First-principles data

According to HSE06, the (10-10) facet of Zr3PtNi2Zn3 [P-62m, hexagonal] (t_film = 6.0 Å) has a computed band gap E_g of 0.00 eV.
According to LDA, Pt2CoPdNi4Si4 [I4mm, tetragonal] has a computed band gap E_g of 0.00 eV.
At the LDA level, Mg8HfZr3Pb4 [I4/mmm, tetragonal] shows a computed band gap E_g of 0.00 eV.
At the r2SCAN+SOC level, the (110) facet of NbMo2Pt [Ama2, orthorhombic] (t_film = 10.2 Å) shows a computed band gap E_g of 0.00 eV.
According to HISS, the (11-20) facet of BaPdO3 [P6_3mc, hexagonal] (t_film = 5.7 Å) has a computed band gap E_g of 4.00 eV.
At the HSE06 level, Ca2ZrSnP4 [P2/m] shows a computed band gap E_g of 0.00 eV.
According to r2SCAN, Zr4Cu3AuAlGa3 [R3m, rhombohedral] has a computed band gap E_g of 0.00 eV.
According to HSE06, HgZn3S2Se2 [Pmm2, orthorhombic] has a computed band gap E_g of 1.63 eV.
At the PBEsol level, Nb4Rh4As3P [Pm] shows a computed band gap E_g of 0.00 eV.
According to HISS, the (110) surface of Ti2V2GaS8 [Imm2] (14.5 Å film) (remark: doubtful) has a computed band gap E_g of 1.11 eV.
At the HSEsol level, the (110) surface of La5Cu4Zn [P4/mmm] (10.2 Å film) shows a computed band gap E_g of 0.00 eV.
According to r2SCAN, TiZrSeTe3 [P1] has a computed band gap E_g of 0.00 eV.
According to PBEsol, the (10-10) facet of Mn2Ga2Sn [P-3m1, trigonal] (t_film = 3.8 Å) has a computed band gap E_g of 0.00 eV.
At the HISS level, the (010) facet of Cd3SSe2 [Cc, monoclinic] (t_film = 6.4 Å) shows a computed band gap E_g of 2.76 eV.
At the r2SCAN level, Al5P2AsSb2 [Imm2, orthorhombic] shows a computed band gap E_g of 1.01 eV.
According to PBEsol, Pb2InGa3O8 [R-3m] has a computed band gap E_g of 1.65 eV.
At the HISS level, the (11-20) facet of SrPdF6 [R-3m, rhombohedral] (t_film = 10.9 Å) shows a computed band gap E_g of 5.08 eV.
According to HSE06, the (100) facet of SrIrSi [P4/nmm, tetragonal] (t_film = 6.1 Å) has a computed band gap E_g of 0.00 eV.
At the rVV10 level, Pb4Cd2O4Br3Cl [P1] shows a computed band gap E_g of 2.10 eV.
According to PBEsol, the (110) facet of SrAuBi [F-43m, cubic] (t_film = 12.5 Å) (remark: doubtful: the gap is so narrow that the bands may be crossed or inverted) has a computed band gap E_g of 0.13 eV.
At the PBEsol level, LiVF4 [Cmmm] shows a computed band gap E_g of 0.00 eV.
According to PBEsol, the (110) facet of Hf2MoPd [P4/mmm, tetragonal] (t_film = 7.0 Å) has a computed band gap E_g of 0.00 eV.
At the HISS level, the (010) surface of HfPd8Al2 [Immm] (10.3 Å film) shows a computed band gap E_g of 0.00 eV.
According to HSE06, SrCo2GeN [Cmcm] has a computed band gap E_g of 0.00 eV.